With r²SCAN, we obtain for the (001) surface of FeCo6Al5 (space group Cmmm) (ending in half a plane of Al over 3 Co) a surface energy of 2.90 J/m2.